Calculated properties

| Crystal | Symmetry | Case | Method | Remark | Resistivity at 300 K [μΩ cm] |
|---|---|---|---|---|---|
| orthorhombic AgCuAl2 | Cmme, no. 67 | - | DFT-PBEsol | - | 9.7 |
| trigonal Ta2CN | P-3m1, no. 164 | - | DFT-PBEsol | - | 34.4 |
| hexagonal Ti3Ni3GeSi2 | P-62m, no. 189 | - | DFT-PBEsol | doubtful | 138.4 |
| LaRuIrB2 | I-4m2 | on the lattice of LaRuCoB2 | DFT-PBEsol | - | 21.9 |
| trigonal NbTaMo4 | P3m1, no. 156 | - | DFT-PBEsol | - | 4.8 |
| hexagonal BaNi3Cu2 | P6/mmm, no. 191 | - | DFT-PBEsol | - | 22.5 |
| TaNb2AlB8 | P6/mmm | - | DFT-r2SCAN | - | 15.1 |
| tetragonal NbMoCu6 | P4/mmm, no. 123 | - | DFT-PBEsol | - | 36.6 |
| tetragonal CaYPt2 | P4/mmm, no. 123 | - | DFT-r2SCAN | - | 6.8 |
| tetragonal CaRuNiSi2 | I-4m2, no. 119 | - | DFT-PBEsol | - | 13.4 |
| tetragonal Ba2Al7Ge | P-4m2, no. 115 | - | DFT-PBEsol | - | 24.8 |
| hexagonal Ti2NP | P6_3/mmc, no. 194 | - | DFT-PBEsol | - | 18.1 |
| orthorhombic ScTa5 | Cmmm, no. 65 | cell parameters taken from ScMo5 | DFT-r2SCAN | - | 46.7 |
| orthorhombic HfRh2Zn | Pmmm, no. 47 | cell parameters taken from TaRh2Zn | DFT-r2SCAN | - | 7.8 |
| orthorhombic SrCdZn2Sn | Imm2, no. 44 | - | DFT-PBEsol | - | 21.1 |
| rhombohedral LaZnPN | R3m, no. 160 | - | DFT-PBEsol | - | 70.9 |